DFT results

CoNiGeSi [P21] by PW91 -> density of states N(E) averaged over approximately E_F ± 0.2 eV 0.444 states/eV per atom
HfNbN2(11-20) surface [P-6m2], 4.6 Å film by DFT (PBE) -> density of states N(E) averaged over approximately E_F ± 0.2 eV 0.732 states/eV per atom
CaBe2Ge2(100) surface [P4/nmm], 6.0 Å film by r2SCAN+D3(BJ) -> density of states N(E) averaged over approximately E_F ± 0.2 eV 0.380 states/eV per atom
yttrium monochloride [R-3m] by LDA (VWN) -> density of states N(E) averaged over approximately E_F ± 0.2 eV 1.571 states/eV per atom, average Fermi velocity 0.866 10⁵ m/s
Ni2InBi [Pmn21], (100) surface, 4.0 Å film by r2SCAN meta-GGA -> density of states N(E) averaged over approximately E_F ± 0.2 eV 0.734 states/eV per atom
TaSi2C3(11-20) surface [P3m1], 9.5 Å film by DFT-LDA -> density of states N(E) averaged over approximately E_F ± 0.2 eV 0.195 states/eV per atom
TiSn2S4Se2 [C2/m], atomically thin sheet, 2 layers by DFT-LDA -> density of states N(E) averaged over approximately E_F ± 0.2 eV 0.184 states/eV per atom
NbW2(001) surface [I4/mmm], 19.4 Å film by DFT (PBEsol) -> density of states N(E) averaged over approximately E_F ± 0.2 eV 1.028 states/eV per atom